First-principles data

Formula, Space group, Case, Theory, Density of states N(E) averaged over approximately EF ± 0.2 eV [states/eV per atom]
intermetallic Y₂CuGa, "P4/mmm, tetragonal", "(110) slab, 7.3 Å thick layer", mBEEF, 0.730